Computed values

HfPdPtAu [F222]
functional: PBEsol
electronic density of states near the Fermi level (within about 0.4 eV): 0.289 states/eV per atom
frequency of the highest optical mode at Γ in the computed cell: 185.2 1/cm
HfPd₂Au–HfPt₂Au mixing energy (I4/mmm endmembers as reference): -8.278 meV atom⁻¹

LaAl2Si2 [P-3m1]
functional: PBEsol
mean atomic volume: 21.3 Å^3/atom

BaPdSnSi2 [I4mm]
functional: PBEsol
K0: 80 GPa

Al₃Ga₃N₂As₄ [P3m1], on the lattice of In3Al3N2As4
functional: PBEsol
remark: without LO-TO splitting
highest optical phonon frequency at Γ: 632 1/cm

Hg3ZnTe4 [Amm2], at 2 GPa
functional: Stillinger-Weber (force field)
wavenumber of the lowest-lying optical phonon at the Brillouin zone centre (negative if imaginary): 38.58 1/cm

Zr₂In₂Ag₂Te₅Se [Pm]
functional: HSE06
calculated band gap: 0.31 eV

cubic perovskite NbCaO₃ [Pm3̄m]
functional: r2SCAN
mean atomic volume: 12.8 Å^3/atom

BiAlBa₂O₆ [Fm3̄m]
functional: MACE-MPA-0 (machine-learned potential)
mean atomic volume: 14.1 Å^3/atom

CsO₂F₂ [C2/m], on the lattice of RbO2F2
functional: PBEsol
remark: without LO-TO splitting
highest optical phonon frequency at Γ: 1612 1/cm

HfSe₂Br₂ [C2/m]
functional: BEEF-vdW
harmonic mean of the directional hole effective masses: 2.516 m0

PdRh [I4₁/amd]
functional: PET-OMat-S (machine-learned potential)
mean atomic volume: 14.6 Å^3/atom

ZnLa₂Ca [P4/mmm]
functional: r²SCAN+SOC
calculated band gap: 0.00 eV

GaPdSrBa [R3m]
functional: r²SCAN+rVV10
remark: doubtful: it includes the strain energy of another functional's geometry
E_f: -0.54 eV/atom

hexagonal GaInO₃ [P6₃/mmc], +1.6% biaxial strain in the (11-20) plane
functional: r2SCAN
energy relative to the unstrained structure: 4.930 meV atom⁻¹
mean in-plane stress σ∥ (positive = tensile): 4.572 GPa

Ti3NbAl2N2 [P3m1]
functional: PBEsol
electrical resistivity at 300 K: 26.2 μΩ cm

Li₅Mn [Cmmm], on the lattice of MnPt5
functional: PBEsol
wavenumber of the lowest-lying optical phonon at the Brillouin zone centre (negative if imaginary): 177.6 1/cm

Sn₃HfO₈ [Pmmm]
functional: r2SCAN
lattice parameter along the a axis: 3.202 Å
lattice parameter b: 6.755 Å
cell length c: 6.782 Å
ρ_calc: 7.500 g/cm³
average nearest-neighbour interatomic distance: 2.068 Å

K2LiAlH6 [Fm-3m], +1.6% biaxial strain in the (001) plane
functional: r²SCAN+D3(BJ)-ATM
remark: without LO-TO splitting
highest optical phonon frequency at Γ: 1525 1/cm

BaPbTe2 [R3m]
functional: PBEsol
Debye temperature derived from elastic moduli: 161.0 K

InAl3P3Sb [P3m1]
functional: PET-OMat-S (machine-learned potential)
wavenumber of the lowest-lying optical phonon at the Brillouin zone centre (negative if imaginary): 41.89 1/cm

Pt₂TiLaGe₂ [P3̄m1]
functional: r2SCAN
out-of-plane (c-axis) ρλ product: 15.67 10⁻¹⁶ Ω m²

HgCd₃Te₄ [Pmm2]
functional: DD-RSH-CAM
calculated band gap: 1.21 eV
observed: Cd0.75Hg0.25Te (alloy, F-43m): optical gap = 1.03 eV (film, electrodeposited, annealed at 300 C, optical absorption)

Al₅InAs₃Sb₃ [P3m1], -1.5% biaxial strain in the (11-20) plane
functional: PBEsol
wavenumber of the lowest-lying optical phonon at the Brillouin zone centre (negative if imaginary): 31.14 1/cm

TiGeO₄ [Cmmm], -1.5% uniaxial strain along [001]
functional: BLYP
mean atomic volume: 10.7 Å^3/atom